Computed values

compound  space group  method  remark  result
CaPdZn3  Cmcm  r2SCAN meta-GGA  -  main component Vzz of the EFG tensor at Ca -2.52 ×10²¹ V/m²; Ca-site field-gradient asymmetry parameter 0.16; absolute value of the nuclear quadrupole coupling constant of calcium 2.48 MHz; frequency of the uppermost Ca NQR line 0.530 MHz; main component Vzz of the EFG tensor at Pd -9.75 ×10²¹ V/m²; Pd-site field-gradient asymmetry parameter 0.41
Y5Sn2Ge2  Cmce  r2SCAN meta-GGA  -  imaginary part of the interband dielectric function at 3 eV 11; imaginary part of the interband dielectric function at 5 eV 9.0
Sc4InSnN2  P-6m2  r2SCAN meta-GGA  -  main component Vzz of the EFG tensor at N 0.25 ×10²¹ V/m²; N-site field-gradient asymmetry parameter 0.00; absolute value of the nuclear quadrupole coupling constant of nitrogen 0.122 MHz; frequency of the uppermost N NQR line 0.091 MHz
CoSn(SO4)2  P-1  r²SCAN+U  -  pressure coefficient of the band gap dE_g/dP -27.0 meV/GPa; calculated band gap volume deformation potential 1.42 eV; calculated volume deformation potential of the minimum direct band gap 1.38 eV; logarithmic volume derivative of the magnetic moment 0.01; hydrostatic bulk modulus 52.6 GPa
SrPd4Au8  I4/mmm  r2SCAN meta-GGA  -  unscreened Drude plasma frequency ħω_p 4.74 eV; minimum Drude plasma frequency over polarization directions 4.29 eV; negative of the ratio of the real to the imaginary part of the permittivity at 633 nm 0.28; fraction of incident sunlight absorbed by an opaque specimen 38 %; fraction of daylight transmitted by a 10-nm-thick film 31 %; hyperbolic bandwidth 0.00 eV
CsPaPuO6  Imma  r2SCAN meta-GGA  -  NN Pu–O separation 2.04 Å; NN Pa–O separation 2.14 Å; NN Cs–O separation 3.42 Å
AgMgGaTe3  Cm  r²SCAN+rVV10  -  C11 73.1 GPa; C12 28.5 GPa; C13 35.2 GPa; C22 65.4 GPa; C23 34.5 GPa; C33 64.1 GPa
ScTiCoNi  F-43m  r2SCAN meta-GGA  -  density of states at the Fermi level 0.97 per eV per atom
Ba8Pd3Pt  R-3m  r²SCAN+rVV10  -  bulk modulus K 14 GPa
Ta4Sn  C2/m  r2SCAN meta-GGA  -  (ρλ)_max (worst transport axis) 23.9 ×10⁻¹⁶ Ω m²
Sb4O5F2  P21/c  r²SCAN+rVV10  -  mean atomic volume 18 A^3/atom
CsBiGeCl6  P312  r²SCAN + spin-orbit coupling  -  VB spin splitting 4 meV; spin splitting ΔCB 43 meV; coefficient α of the linear-in-k spin splitting in the conduction band 0.29 eV Å
Ti2IrGa  Cmmm  r2SCAN meta-GGA  -  gallium 4p occupation number per atom 2.6; band center ε_4p − EF of occupied Ga states -3.22 eV
K2B2S7  C2/c  r2SCAN meta-GGA  -  Bader volume averaged over K sites 21.8 Å^3; Bader volume averaged over B sites 3.5 Å^3; Bader volume averaged over S sites 28.6 Å^3
HfNi4Zn8  I4/mmm  r2SCAN meta-GGA  -  5d-projected local density of states at the Fermi level per eV per hafnium atom 1.66; 3d-projected local density of states at the Fermi level per eV per nickel atom 0.58; 3d-projected local density of states at the Fermi level per eV per zinc atom 0.014
Y2PdPt4Si3  P-4m2  r2SCAN meta-GGA  -  density of states at the Fermi level 0.50 per eV per atom
Hf2TaC3  Pnma  r2SCAN meta-GGA  -  imaginary part of the interband dielectric function at 3 eV 11; imaginary part of the interband dielectric function at 5 eV 12
LaYNi2Al4  Amm2  r2SCAN meta-GGA  -  lanthanum 5d occupation number per atom 2.4; band center ε_5d − EF of occupied La states -2.11 eV; lanthanum 4f occupation number per atom 0.2; band center ε_4f − EF of occupied La states -1.60 eV; yttrium 4d occupation number per atom 2.0; band center ε_4d − EF of occupied Y states -2.01 eV
Cs2Y2PuS6  C2/m  r²SCAN+rVV10  -  electron density-of-states effective mass 16 m_e; effective density of states in the conduction band at 300 K 1.6e+21 cm^-3; energy offset of the next same-spin conduction band 0.19 eV; hole effective mass mh* 2.4 m_e; valence-band density-of-states effective mass 2.5 m_e; effective density of states for holes at T = 300 K 1e+20 cm^-3
Zr2Cu2Zn  P4/mbm  r2SCAN meta-GGA  -  imaginary part of the interband dielectric function at 3 eV 14; imaginary part of the interband dielectric function at 5 eV 9.0
Sr2ZrPd3Sb4  P-4m2  r2SCAN meta-GGA  -  4d-projected local density of states at the Fermi level per eV per strontium atom 0.24; 4d-projected local density of states at the Fermi level per eV per zirconium atom 2.12; 4d-projected local density of states at the Fermi level per eV per palladium atom 0.15; 5s-projected local density of states at the Fermi level per eV per antimony atom 0.018; 5p-projected local density of states at the Fermi level per eV per antimony atom 0.13
YRh4Ag  F-43m  r2SCAN meta-GGA  -  main component Vzz of the EFG tensor at Y 0.00 ×10²¹ V/m²; main component Vzz of the EFG tensor at Rh 2.35 ×10²¹ V/m²; Rh-site field-gradient asymmetry parameter 0.00; main component Vzz of the EFG tensor at Ag 0.00 ×10²¹ V/m²
Y2MoO6  I4_1/acd  r2SCAN meta-GGA  -  electron density-of-states effective mass 5.2 m_e; effective density of states in the conduction band at 300 K 3e+20 cm^-3; energy distance from the lowest conduction band to the next 0.00 eV; hole effective mass mh* 2.0 m_e; valence-band density-of-states effective mass 8.9 m_e; effective density of states for holes at T = 300 K 6.6e+20 cm^-3
LiInMo3O8  P3m1  r²SCAN+U  -  mean Bader effective charge QB of Li 0.89 e; mean Bader effective charge QB of In 2.05 e; mean Bader effective charge QB of Mo 2.17 e; mean Bader effective charge QB of O -1.18 e
BaLaPt8B2  P6/mmm  r2SCAN meta-GGA  -  σ_abs/V for a small spherical nanoparticle in water at λ = 400–700 nm 14 μm²/μm³; σ_abs/V for a small spherical nanoparticle in water at λ = 700–1350 nm 4.0 μm²/μm³
Ag2ZnBr4  I-42m  r²SCAN+rVV10  -  C11 19.8 GPa; C12 13.1 GPa; C13 19.4 GPa; C33 26.9 GPa; C44 4.0 GPa; C66 2.5 GPa
FeNi  P6_3/mmc  r2SCAN meta-GGA  -  density of states at the Fermi level 0.93 per eV per atom
Tl2Te3  Cc  r²SCAN+rVV10  -  pressure coefficient of the band gap dE_g/dP -104 meV/GPa; calculated band gap volume deformation potential 2.29 eV; calculated volume deformation potential of the minimum direct band gap 0.60 eV; hydrostatic bulk modulus 22.1 GPa
Li2SrThF8  I-4  r2SCAN meta-GGA  -  effective hole mass parallel to the ab plane 14 m_e; m*h,∥c 20 m_e
TlPuHF6  P1  r2SCAN meta-GGA  -  effective density of states for holes at T = 300 K 1.9e+20 cm^-3; valence-band separation Ev1 − Ev2 within the VBM spin channel 0.14 eV; energy spacing ΔE between the α- and β-spin valence-band tops 0.74 eV
LaRhAl11  C2/m  r2SCAN meta-GGA  metallic, and in good metals electrons carry most of the heat  K/μ 1.96; longitudinal wave velocity 6.29 km/s; transverse sound velocity 3.46 km/s; mean sound speed 3.86 km/s; TD 446 K; minimum lattice contribution to the thermal conductivity 1.1 W m⁻¹ K⁻¹
LuCuO2  P63/mmc  r2SCAN meta-GGA  -  in-plane electron effective mass m*ab 0.92 m_e; effective electron mass in the c direction 0.49 m_e